{"formula": "3C-silicon carbide", "case": "Pt interstitial defect, in the q = +2 charge state", "xc": "HSE06 hybrid DFT", "remark": "from a small supercell, whose images affect the defect strongly", "distance from Pt to C (the nearest C) [Å]": 1.85, "stretching force constant between Pt and C (the nearest C) [eV/Å²]": 27.9, "distance from Pt to C (the 2nd to 3rd nearest C) [Å]": 2.15, "stretching force constant between Pt and C (the 2nd to 3rd nearest C) [eV/Å²]": 10.3, "distance from Pt to Si (the 2 nearest Si) [Å]": 2.19, "stretching force constant between Pt and Si (the 2 nearest Si) [eV/Å²]": 17.1}